Simulation summary

| Formula | Symmetry | Functional | G-modulus [GPa] | E [GPa] | Lateral contraction ratio ν | Density ρ [g/cm³] | Inverse volume compressibility [GPa] | Universal anisotropy factor A_U |
|---|---|---|---|---|---|---|---|---|
| BaMg2Ag3 | Cmcm, No. 63 | r²SCAN | 15.1 | 40.1 | 0.33 | 5.62 | 39.3 | 0.24 |
| YMg4Au2 | P42/mnm, No. 136 | r²SCAN | 17.3 | 47.3 | 0.36 | 6.41 | 50.7 | 12 |